With HISS, we obtain for Zn on Hf's site near the interface of amorphous HfO2 on amorphous InGa3Zn2O8 (0.1 Å into the amorphous InGa3Zn2O8 from interface 1, at a site bonded to 6 O) (remark: one site in one model; includes a wider rearrangement of the stack; involves a charge at which the stack's own anions bond to each other; not converged with the cell's size; its depth differs with its charge; the same calculation in HSE06 missed its lab check) a transition level above valence band of amorphous InGa3Zn2O8 (+1/-2) of 2.19 eV.